Calculated properties

| crystal | space group | system | functional | remark | result |
|---|---|---|---|---|---|
| silicon nitride wet-etch step in which water, aided by HF, cleaves the Si-N bond of the model cluster Si(OH)₃-NHSiH₃ in aqueous solution | - | extra explicit waters: 3, etchant: 1 M, mechanism: associative | r2SCAN-D4/SMD//B3LYP-D4 | this method missed its lab check; another of the molecules may react from a side branch more easily; ωB97M-V's Si-N barriers are far below those from measured etch rates | Gibbs energy barrier at 25 °C (largest rise from the reactants or any minimum reached first) 43.7 kJ/mol; log10 of the Eyring rate per bond in s⁻¹ (25 °C, 1 mol/L of etchant) 5.1 |
| bare Ge(100) slab with p(2×2) dimer buckling | - | C atom (bonded to 3 H and Ga; one of 3 alike) of intact adsorbed GaMe3, adsorbate coverage of 0.78 per nm² | PBEsol ΔSCF on r2SCAN+rVV10 geometries | its lab check passed, but had no case like this; at best metastable, as a reacted form is lower | core-level C 1s binding energy (from the vacuum level of the adsorbate-free surface, calibrated to one measured line) 287.48 eV |
| InGaZnO₄ (amorphous, low density, 4.75 g/cm³) | - | hydroxyl's O at interstitial H (charge -1; with two electrons trapped on metals) | HSE06 ΔSCF on r2SCAN geometries | a learned potential made the glass; some sites may ionize in a larger cell; some sites aren't minima in HSE06; some sites include a lasting rearrangement of the glass; most sites are probably less stable than at charge +1 | scatter (1σ) of the core-level O 1s binding-energy shift (over 34 sites) 0.53 eV |
| Y at the Σ7 (321)[-111] symmetric tilt grain boundary in bcc Mo | - | solute concentration at the boundary of 1 atom/0.93 nm² | r2SCAN | not checked against measurements | free-surface segregation energy from a substitutional site in bulk Mo (negative if bound) (solute left where the cleavage finds it) -2.67 eV |
| α-cristobalite SiO2(101) with 4.9 single silanols per nm² | - | band of the C-H stretch of CH3 bonded to C (mixed with the antisymmetric C-H stretch of CH2 bonded to C and Zn; one mode per cell) at the reacting site after the step Hf-O-H* + ZnEt2 → Hf-O-ZnEt* + C2H6 (earlier: HfCl4 binds at O-H and loses Cl as HCl, then H2O replaces the grafted group's Cl with OH, releasing HCl (three times)), 1.6 nm² cell | PBEsol | not checked against measurements; another conformer than in r2SCAN+rVV10; the product may have lower forms | infrared intensity (per cell, field normal to the surface) 15 km/mol |
| H/Si₀.₅Ge₀.₅(100)-(2×1) with two H per dimer, one on each atom | - | Cl atom (in Cl3In; bonded to In; one of 2 alike) of reacted InCl3 (inserted into a surface Ge-Si bond), adsorbate coverage of 0.82 per nm² | PBEsol ΔSCF on r2SCAN+rVV10 geometries | its lab check passed, but had no case like this; one random arrangement of the alloy; other products may be lower | core-level Cl 2p3/2 binding energy (from the vacuum level of the adsorbate-free surface, calibrated to one measured line) 202.71 eV |
| single iron adatom on a bare TiC(100) surface | - | - | RPBE | the same calculation in r2SCAN+rVV10 missed its lab check on metal adatoms | adsorption energy from the free atom (negative if bound) -2.596 eV |
| WCl₅(ads) → WCl₄(ads) + Cl(ads) on WSi₂(112) (tetragonal, Si termination, H precoverage 7.2 nm⁻²) | - | cell cross-section 1.24 nm^2 | rev-vdW-DF2 | this method missed its lab check on clean surfaces' barriers; the surface itself rearranges; the layer rearranges into a higher form than its reference, and a lower one may exist | energy of the transition state relative to the gas-phase reactant -1.27 eV; energy of the transition state less that on the clean surface, both relative to the gas 1.53 eV |
| Mg3CdTe4 | P-43m | interstitial Co, an ordered alloy, in the growth that favours it most, with chemical potentials relative to the elements of 0 eV for Co | r2SCAN+rVV10 with HSE06 band edges | a lower state may be missing; an unsure finite-size correction; not checked against measurements | formation energy with Fermi level at valence band top (charge +3) 0.54 eV |
| monoclinic hafnium(IV) oxide | - | Ta–In complex (Ta(Hf)–In(Hf)), charge -1, spin 1/2, about C1 symmetry, nucleus: Hf with 7 O at 2.05 to 2.25 Å, 3.43 Å from the atom with the most spin | PBEsol on HSE06 geometries | - | net spin on the atom (in its Voronoi cell) 0.018 electrons |
| amorphous In-Ga-Zn-O (In:Ga:Zn = 2:1:3) | - | In atom (with a share of the trapped electrons; neighbours O at 2.10, 2.10 and 2.38 Å; nearest metal Zn at 2.64 Å; 1.61 Å from the defect) at an O vacancy (charge 0; the missing O was bonded to 2 In and 2 Zn; nearest metals In at 1.6 Å, Zn at 1.8 Å, In at 2.3 Å, Zn at 2.5 Å and Zn at 3.4 Å) | r2SCAN | a learned potential made the glass | gain of s electrons in the atom's sphere (relative to the same atom without the defect) 0.15 |
| nickel monoaluminide (NiAl) | No. 221 | F randomly substituted for Ni, 6.1 defects per 100 lattice sites, i.e. 12% of the Ni sublattice | PBEsol | many defects may have changed form on relaxing | typical distance from F to the nearest F 3.64 Å; typical distance from F to the nearest Ni 2.60 Å; typical distance from F to the nearest Al 1.94 Å; typical distance from Ni to the nearest Ni 2.77 Å; typical distance from Ni to the nearest Al 2.43 Å; typical distance from Al to the nearest Al 2.82 Å |
| In₂O₃ (amorphous) | - | O atom (bonded to 3 In; 3.40 Å from the defect) at an O vacancy (charge +2; the missing O was bonded to 3 In; nearest metals In at 2.0 Å, In at 2.1 Å, In at 2.2 Å, In at 3.4 Å and In at 3.6 Å) | LAK on r2SCAN geometries | such values missed their lab check; a learned potential made the glass | quadrupole coupling C_Q of ¹⁷O 4.39 MHz |
| slab model of the tetragonal ZrO₂ (100) surface (P42/nmc, free-standing, 8 cation layers) | - | Miller indices referred to a 3.6 × 3.6 × 5.2 Å cell, 1 NH₃ adsorbed per 37 Å² surface cell on each side | r2SCAN+rVV10 | not checked against measurements; it may have no barrier to the lower form; only metastable | mean bond length in cation layer 1 (counted from the surface, mean of both faces) 2.106 Å; mean bond length in cation layer 2 (counted from the surface, mean of both faces) 2.167 Å; mean bond length in cation layer 3 (counted from the surface, mean of both faces) 2.142 Å; mean bond length in cation layer 4 (counted from the surface, mean of both faces) 2.152 Å |
| a shorted capacitor of polar (Pca21) ZrO2 (111) between Ru(0001) electrodes | - | 6 cation planes thick, hcp Ru strained to fit the film, abrupt single-domain model, polarization counted from cubic fluorite, with 1/2 H added for each outermost cation at its top interface, polarized away from the top interface, at the interface that the polarization points away from | r2SCAN+rVV10 | not checked against measurements | areal density of contacts from the film's H to the electrode's Ru 4.4 per nm²; shortest length of contacts from the film's H to the electrode's Ru 1.62 Å; mean length of contacts from the film's H to the electrode's Ru 1.62 Å; areal density of contacts from the film's O to the electrode's Ru 8.8 per nm²; shortest length of contacts from the film's O to the electrode's Ru 1.99 Å; mean length of contacts from the film's O to the electrode's Ru 2.17 Å |
| N on O's site with added F near the interface of amorphous HfO2 on amorphous In2O3 | - | 5.5 Å into the amorphous In2O3 from interface 1 | HSE06 | one site in one model; its depth differs with its charge; this method missed its lab check | isotropic N-14 hyperfine coupling of the atom with the most spin (charge state +5) 134.2 MHz |
| elemental silicon-I | - | Te–Te complex (Te(Si)–Te(Si)), overall spin moment 1 μB when the defect charge is +1, 0 μB when it is 0 | r2SCAN | depends on the cell's size; such barriers missed their lab check, and real ones can be far lower | classical capture barrier from the configuration-coordinate curves (electron capture at charge +1) 0.08 eV; Marcus capture barrier (electron capture at charge +1) 0.06 eV |
| copper (Cu) | No. 225 | Bi diffusing by the vacancy mechanism, on the Cu sublattice, in a pair with one Cu vacancy | PBEsol on r2SCAN geometries | not checked against measurements | migration barrier (in all three dimensions) 0.93 eV; top of the highest hop in which the guest moves (above the lowest guest-vacancy pair) 0.26 eV; solute-vacancy binding energy (positive if they attract) 0.65 eV |
| Sn-doped antipolar orthorhombic Pbca Hf₀.₅Zr₀.₅O₂ with 6.25% of the cation sites occupied by Sn | - | in-plane cell vectors of the polar phase's (111) plane scaled by -2% biaxial strain, own orientation of lowest energy, one special quasi-random Hf₁₅Zr₁₅Sn₂O₆₄ cell | r2SCAN | not checked against measurements | shortest edge of the pseudocubic cell 4.993 Å; middle edge of the pseudocubic cell 5.046 Å; longest edge of the pseudocubic cell 5.215 Å |
| niobium nitride (Nb₄N₃) | No. 139 | migration of the Os interstitial | r2SCAN | - | Bader charge of Os (in the lowest state) -1.33 e; magnetic moment of Os (in the lowest state) 0 μB; relaxation volume (in the lowest state) 18.1 Å³; shortest Os-Nb distance (in the lowest state) 2.32 Å |
| amorphous In-Ga-Zn-O (In:Ga:Zn = 1:3:6) | - | O atom (neighbours Zn at 1.90 Å (which has 3 O), Zn at 1.97 Å (4 O), Zn at 2.02 Å (4 O), Zn at 2.05 Å (4 O); 2.74 Å from the defect) at an O vacancy (charge +2; the missing O was bonded to 1 Ga and 3 Zn; nearest metals Zn at 2.3 Å, Zn at 2.5 Å, Zn at 2.6 Å, Ga at 2.8 Å and Zn at 3.2 Å) | LAK with a full core hole on r2SCAN geometries | such values missed their lab check; a learned potential made the glass; includes a lasting rearrangement of the glass | shift of the onset of the O K-edge absorption (relative to the same atom without the defect) 0.08 eV; shift of the centroid of the O K-edge absorption (relative to the same atom without the defect) -0.09 eV |
| the reaction CH2CCH* → CHCCH* + H* on Rh(100) | - | - | harmonic transition-state theory on optB88-vdW//rev-vdW-DF2 | the same calculation in rev-vdW-DF2 missed its lab check on barriers | log10 of the forward rate constant in s⁻¹ (200 °C) 4.9; log10 of the forward rate constant in s⁻¹ (300 °C) 6.4; log10 of the forward rate constant in s⁻¹ (400 °C) 7.4; log10 of the backward rate constant in s⁻¹ (300 °C, per site at unit coverages) 7.2 |
| boron nitride (BN) | No. 216 | O–C complex (O(N)–C(B)), ground-state structure at each charge state q | HSE06 | not checked against measurements | lowest principal value of the elastic dipole (positive if it expands the crystal) (charge +1, Fermi level at the valence band top) -4.9 eV; middle principal value of the elastic dipole (positive if it expands the crystal) (charge +1, Fermi level at the valence band top) -4.9 eV; highest principal value of the elastic dipole (positive if it expands the crystal) (charge +1, Fermi level at the valence band top) 18.8 eV |
| alpha-quartz germanium(IV) oxide | - | O vacancy defect, total spin moment of 1 μB in the +1 charge state and 0 μB in the 0 charge state, with a metastable structure in the +1 charge state | r2SCAN | one charge is never the lowest (negative U); such energies were too low in their lab check | vertical emission energy if radiative (electron capture at charge +1) 2.16 eV; vertical photoionization energy (hole release from charge +1) 2.05 eV |